First-principles data

yttrium scandate (space group R3, rhombohedral), neutral missing scandium atom (site 2 of 2), 30-atom supercell, elemental reference states
functional: r2SCAN+D3(BJ)-ATM
E_f: 13.59 eV